First-principles data

When Ba4Au3 (R-3m) is calculated with HSE, the mean density of states in a window of roughly ±0.2 eV centred on EF is 0.665 states/eV per atom.

We ran HSE on the (100) surface of TaZn8 (I4/mmm) (4.1 Å film) and found that its mean density of states in a window of roughly ±0.2 eV centred on EF is 0.459 states/eV per atom.

We ran GGA-PBEsol on a (0001) slab of Ir2In3 (about 11 Å thick, with Ga for the outermost In) and found that its mean density of states in a window of roughly ±0.2 eV centred on EF is 0.510 states/eV per atom.

When LaPdIn (P-62m) is calculated with GGA-PBEsol, the mean density of states in a window of roughly ±0.2 eV centred on EF is 0.795 states/eV per atom.